an optimally tuned hybrid (PBE-based, with a spin-orbit correction) gives Y4Sr3O9 (space group R32) a computed smallest vertical gap minus fundamental gap at the optimally tuned hybrid level of 0.00 eV.
an optimally tuned hybrid (PBE-based, with a spin-orbit correction) gives ordered In0.25Al0.75P (space group P-43m) a computed smallest vertical gap minus fundamental gap at the optimally tuned hybrid level of 0.00 eV.
an optimally tuned hybrid (PBE-based, with a spin-orbit correction) predicts that AlCuGeTe4 (space group I-4) has a computed smallest vertical gap minus fundamental gap at the optimally tuned hybrid level of 0.48 eV.